Crystal  Symmetry  Method  Remark  Result
AlB₂N₂P  I-4m2  LDA  without LO-TO splitting  ω_max(Γ) 966 cm⁻¹
In₄S₄TeSe  C2/m  MGGAC  -  electron band mass 0.80 mₑ